DFT results

monoclinic TiV<sub>5</sub> in P2/m was studied in r²SCAN+SOC, where its DOS within ~0.4 eV of E<sub>F</sub> equals 1.575 states/eV per atom.

Within vdW-DF-cx, orthorhombic TiNbCu<sub>4</sub> in Immm is found to have a DOS within ~0.4 eV of E<sub>F</sub> of 0.488 states/eV per atom.